Crystal  Symmetry  System  Functional  Remark  Result
Hf2TaIr intermetallic  P4/mmm, no. 123  (1 1 0) surface, film thickness 4.6 Å  r2SCAN+rVV10  -  surface formation energy 2.15 J/m²
Mn2GeBr6  C2/m, no. 12  Cu_Mn, sublattice concentration 1/8  HLE16  -  net spin magnetic moment per cell 35.95 Bohr magnetons; highest spin magnetic moment among all atomic sites 4.637 Bohr magnetons
Ti5Si3N  P63/mcm  neutral O interstitial, 36-atom cell, from the pure elements  r²SCAN  -  defect formation energy -2.03 eV
YNbO4  P2/c  (010) surface, 10.8 Å film  HSE  -  surface formation energy 1.34 J/m²
Tl2HgSiTe4  I-42m, no. 121  neutral H_i, 32-atom simulation cell, with respect to the elemental phases  LDA  doubtful: it includes the strain energy of another functional's geometry  defect formation energy 0.47 eV
LiCaBi  Pnma  (100) surface, 7.7 Å film  HSE  -  computed band-gap energy 0.96 eV
Rb2TaCl6  Fm-3m  (111) surface, 23.0 Å film  r²SCAN  -  computed band-gap energy 0.00 eV
Sr4IrAu intermetallic  P4/mmm, no. 123  (1 0 1) surface, film thickness 16.9 Å  optPBE-vdW  doubtful: it includes the strain energy of another functional's geometry  surface formation energy 0.47 J/m²
Zr2Nb2WC5  Cm  Ti substituting for Zr (site 2 of 2), 1 in 6  r²SCAN  -  D(E) averaged from about 0.4 eV below to about 0.4 eV above E_F 0.304 states/eV per atom
Na2LiTaS4  P-42m  -  SOGGA  -  computed largest spacing between adjacent energy levels near the Fermi level 3.151 eV; computed energy gap between occupied and unoccupied states 3.151 eV
NaCl-type indium arsenide  -  neutral V_In, arsenic-rich, 32 atoms/cell  r²SCAN  doubtful  defect formation energy 1.38 eV
lead palladium chloride (Pb2PdCl6)  P21/c, no. 14  (0 0 1) surface, film thickness 16.1 Å  BEEF-vdW  -  E_vac − E_CBM 5.02 eV
CrAsTe  Pca21, no. 29  -  HSE12  -  highest spin magnetic moment among all atomic sites 3.277 Bohr magnetons
tantalum iron boride (TaFeB4)  P6/mmm, no. 191  (11-20) surface, film thickness 6.2 Å  r2SCAN+rVV10  doubtful: the cells may be in different spin or electronic states, so their differences needn't come from the stated change  WF 4.92 eV
MgLa2Zn4In3 intermetallic  C222, no. 21  Ag_In (4-fold site), sublattice concentration 1/9  PET-MAD-S 1.6 (machine-learned potential)  -  substitutional energy 0.79 eV
triniobium octabromide (Nb3Br8)  P-3m1, no. 164  nanosheet, 1 ML  HSE06+D3(BJ)  -  D(E) averaged from about 0.2 eV below to about 0.2 eV above E_F 0.500 states/eV per atom